crystal; case; functional; remark; result
methylated amorphous SiO2 as a model for SiOCH, with 2.8 Si–CH3 nm⁻² and 1.4 OH nm⁻²; "reaction O-[C3H9Si]* + Ru(EtCp)2 → O-Ru(EtCp)* + [C3H9Si]EtCp (Ru(EtCp)2 = bis(ethylcyclopentadienyl)ruthenium) at a full inhibitor layer of (dimethylamino)trimethylsilane (bound by SiMe3(NMe2) + H* → SiC3H9* + C2H7N; 0.7 per nm²), at a gas pressure of 10 Pa, in a 1.45 nm² simulation cell"; transition-state theory on HSE06-D3(BJ)//r2SCAN+rVV10; "not checked against measurements; a higher saddle may lie on the way; from a constrained structure, not a true saddle; one patch of a glass that a learned potential made; the slab may have a lower form; with estimated vibrations"; common logarithm of the forward reaction rate coefficient (per second, from the adsorbed state) at 250 °C -25.6
amorphous Al2O3 with 7.2 OH per nm²; "reaction [C5H7O2]* + Mo(NMe2)4 → NMe2* + [C5H7O2]Mo(NMe2)3* (Mo(NMe2)4 = tetrakis(dimethylamido)molybdenum) at a full inhibitor layer of acetylacetone (enol) (bound by Hacac + OH* → C5H7O2* + H2O; 3.6 per nm²), 1.11 nm² cell, gas at 10 Pa"; transition-state theory on optB88-vdW//r2SCAN+rVV10; "not checked against measurements; a higher saddle may lie on the way; from a constrained structure, not a true saddle; one patch of a glass that a learned potential made; the slab has a lower form; with estimated vibrations"; common logarithm of the forward reaction rate coefficient (per second, from the adsorbed state) at 250 °C -9.8
bare Mo(110); "reaction MoOF4 → MoF4* + O* at a full inhibitor layer of aniline (bound by aniline → C6H6N* + ½ H2; 2.6 per nm²), 1.54 nm² cell, gas at 10 Pa"; transition-state theory on rev-vdW-DF2//r2SCAN+rVV10; "not checked against measurements; an unconfirmed saddle; each molecule is taken to wait as the bound ion; its electronic state is in doubt; the adsorbed precursor is ionized, so this holds only at about one per cell; with estimated vibrations"; common logarithm of the forward reaction rate coefficient (per second, from the adsorbed state) at 400 °C 2.5
a-WO3 surface (4.1 OH nm⁻²) representing the native oxide of tungsten; reaction MoCp2H2 → MoH(C5H5)2* + H* (MoCp2H2 = bis(cyclopentadienyl)dihydridomolybdenum), at a gas pressure of 10 Pa, in a 1.46 nm² simulation cell; transition-state theory on rev-vdW-DF2//r2SCAN+rVV10; "this method missed its lab check on sticking probabilities; a higher saddle may lie on the way; an unconfirmed saddle; one patch of a glass that a learned potential made; with estimated vibrations"; common logarithm of the forward reaction rate coefficient (per second, from the adsorbed state) at 250 °C -0.5
bare Ru(0001) surface; "reaction [C2H5S]* + Ru(EtCp)2 → EtCp* + [C2H5S]Ru(EtCp) (Ru(EtCp)2 = bis(ethylcyclopentadienyl)ruthenium) at a full inhibitor layer of diethyl sulfide (bound by Et2S → C2H5S* + C2H5*; 2.5 per nm²), at a gas pressure of 10 Pa, in a 1.57 nm² simulation cell"; transition-state theory on optB88-vdW//r2SCAN+rVV10; "not checked against measurements; from a constrained structure, not a true saddle; with estimated vibrations"; common logarithm of the forward reaction rate coefficient (per second, from the adsorbed state) at 250 °C -7.4
amorphous Si3N4 with 4.3 NH2 and 4.3 NH per nm²; "reaction Mo(CO)6 → MoC6O6(NH2)* (in which the surface's Si-N bond parts, with what it took from the surface in brackets) at a full inhibitor layer of 1,2,4-triazole (bound by triazole + NH2* → C2H2N3* + NH3; 3.4 per nm²), 1.16 nm² cell, gas at 10 Pa"; transition-state theory on rev-vdW-DF2//r2SCAN+rVV10; "not checked against measurements; its edge-sharing tetrahedra may be unusually reactive; one patch of a glass that a learned potential made; the slab has a lower form; with estimated vibrations"; common logarithm of the forward reaction rate coefficient (per second, from the adsorbed state) at 250 °C -6.5
amorphous Ta2O5 surface bearing 4.7 OH groups per nm²; "reaction MoCl5 → MoCl4* + Cl* at a full inhibitor layer of (dimethylamino)trimethylsilane (bound by SiMe3(NMe2) + H* → SiC3H9* + C2H7N; 3.9 per nm²), at a gas pressure of 10 Pa, in a 1.27 nm² simulation cell"; transition-state theory on rev-vdW-DF2//r2SCAN+rVV10; "not checked against measurements; from a constrained structure, not a true saddle; includes a rearrangement of the surface; one patch of a glass that a learned potential made; the slab has a lower form; with estimated vibrations"; common logarithm of the forward reaction rate coefficient (per second, from the adsorbed state) at 400 °C -12.7
bare W(110) surface; "reaction [S]* + HfCp(NMe2)3 → NMe2* + [S]Hf(C5H5)(NMe2)2* (HfCp(NMe2)3 = (cyclopentadienyl)tris(dimethylamido)hafnium) at a full inhibitor layer of benzenethiol (bound by PhSH → C6H5* + S* + ½ H2; 2.0 per nm²), at a gas pressure of 10 Pa, in a 1.48 nm² simulation cell"; transition-state theory on rev-vdW-DF2//r2SCAN+rVV10; "not checked against measurements; from a constrained structure, not a true saddle; with estimated vibrations"; common logarithm of the forward reaction rate coefficient (per second, from the adsorbed state) at 250 °C -10.9
amorphous HfO2 surface bearing 6.7 OH groups per nm²; "reaction Hf(NMe2)4 → HfC8H24N4(H)* (in which the surface's O-H bond parts, with what it took from the surface in brackets; Hf(NMe2)4 = tetrakis(dimethylamido)hafnium) at a full inhibitor layer of butylphosphonic acid (bound by BuPO3H2 + OH* → PC4H10O3* + H2O; 3.3 per nm²), at a gas pressure of 10 Pa, in a 1.19 nm² simulation cell"; transition-state theory on rev-vdW-DF2//r2SCAN+rVV10; "not checked against measurements; an unconfirmed saddle; one patch of a glass that a learned potential made; with estimated vibrations"; common logarithm of the forward reaction rate coefficient (per second, from the adsorbed state) at 250 °C -3.3
dimerized Si(100)-(2×1) surface saturated with one Cl atom per dimer atom; reaction Si2H6 → SiH2(SiH3)* + H* (opening one of the surface's Si-Si bonds), at a gas pressure of 10 Pa, in a 1.18 nm² simulation cell; transition-state theory on rev-vdW-DF2//r2SCAN+rVV10; "this method missed its lab check on sticking probabilities; a higher saddle may lie on the way; a lower, reacted state exists; with estimated vibrations"; common logarithm of the forward reaction rate coefficient (per second, from the adsorbed state) at 250 °C -8.3
amorphous TiO2 surface bearing 4.1 OH groups per nm²; "reaction [C5H5N]H* + Hf(NMe2)4 → [C5H5N]Hf(NMe2)3* + HNMe2 (Hf(NMe2)4 = tetrakis(dimethylamido)hafnium) at a full inhibitor layer of pyridine (bound by pyridine + H* → C5H6N*; 1.4 per nm²), less one molecule per cell,, at a gas pressure of 10 Pa, in a 1.46 nm² simulation cell"; transition-state theory on HSE06-D3(BJ)//r2SCAN+rVV10; "not checked against measurements; a higher saddle may lie on the way; from a constrained structure, not a true saddle; one patch of a glass that a learned potential made; with estimated vibrations"; common logarithm of the forward reaction rate coefficient (per second, from the adsorbed state) at 250 °C 1.2
Cu2O(100) with a bridging OH density of 5.6 nm⁻², as a model of the native oxide on Cu; reaction O-H* + Ru(PhEt)(Et-chd) → O-Ru(Et-chd)(PhEt·H)* (Ru(PhEt)(Et-chd) = (1-ethyl-1,4-cyclohexadiene)(ethylbenzene)ruthenium), at a gas pressure of 10 Pa, in a 1.43 nm² simulation cell; transition-state theory on rev-vdW-DF2//r2SCAN+rVV10; "this method missed its lab check on sticking probabilities; a lower path may exist; crowded by its periodic images; with estimated vibrations"; common logarithm of the forward reaction rate coefficient (per second, from the adsorbed state) at 250 °C -2.7